Computed values

- niobium titanium sulfide (NbTiS4) (P-6m2), neutral antisite Ti on the Nb sublattice (Ti_Nb), supercell of 24 atoms: SCAN N(E) within ~0.4 eV of EF 0.424 states/eV per atom
- indium aluminum oxide (InAlO3) (R3c), (11-20)-oriented surface, 10.3 Å thin film: GGA-PBEsol ionization energy 6.67 eV
- (11-20)-oriented hexagonal antiperovskite Ba3NSb surface, 11.4 Å thin film: PET-OMat-S (machine-learned potential) surface formation energy 0.34 J/m2
- scandium aluminum oxide (ScAlO3) (R3), Sc-site Ti (Ti_Sc) (site 2 of 2), 1 out of 8: WC theoretical largest gap near EF 3.725 eV, theoretical E_gap (HOMO-LUMO) 0.000 eV
- CuBrI (P-4m2), Br-site Se (Se_Br), 1 out of 8: GGA-PBE (remark: doubtful: it includes the strain energy of another functional's geometry) ΔE_sub 1.36 eV
- titanium iridium silicide (TiIrSi2) (P21/m), (010)-oriented surface, 8.0 Å thin film: GGA-PBEsol surface formation energy 1.56 J/m2
- Si2GeSn (P-4m2), Sn-site Sb (Sb_Sn), +2% biaxial strain in the (001) plane, 1/8 doping: GGA-PBEsol a 4.156 Å, c-axis lattice parameter 5.685 Å, average distance from the dopant site to its 4 nearest neighbors 2.612 Å, ΔV/V (per-atom volumes) -0.256 %
- Nb (Im-3m), (110) surface, 18.7 Å film: GGA-PBE N(E) within ~0.2 eV of EF 1.424 states/eV per atom
- (10-11)-oriented hcp Rh surface, 12.3 Å thin film: GGA-PBEsol N(E) within ~0.2 eV of EF 1.675 states/eV per atom
- SnGe2N4 (Pm): r²SCAN static k value 11.4
- indium gallium telluride (InGaTe2) (I4/mcm): PET-OMAD-S (machine-learned potential) formation energy per atom -0.27 eV per atom
- (11-20)-oriented InAlPSb surface (P3m1), 8.5 Å thin film: WC (remark: doubtful: it includes the strain energy of another functional's geometry) surface formation energy 0.30 J/m2
- In2Ga2P3Sb (Pm): PET-OMat-S (machine-learned potential) average volume per atom 25.7 Å³/atom
- HfZr2TiO8 (P2), N substituting for O (site 2 of 4), 1 in 32: r2SCAN+D3(BJ)-ATM (remark: doubtful: it includes the strain energy of another functional's geometry) ΔE_sub 5.55 eV
- MnCr2O4 (I41md), Sn substituting for Cr, 1 in 8: vdW-DF-cx (remark: doubtful: the moment doesn't fit the electron count, so bands are partly filled on this k-mesh) total spin moment ms of the cell 3.377 Bohr magnetons, highest spin magnetic moment among all atomic sites 4.224 Bohr magnetons
- (100)-oriented ThGeTe surface (I4/mmm), 4.2 Å thin film: GGA-PBEsol (remark: doubtful) N(E) within ~0.2 eV of EF 0.827 states/eV per atom